{"compound": "monoclinic Cd3ZnSSeTe2", "space_group": "No. 6", "method": "PBEsol", "average distance from Cd to its 4 nearest neighbors [angstrom]": 2.690, "average distance from Zn to its 4 nearest neighbors [angstrom]": 2.547}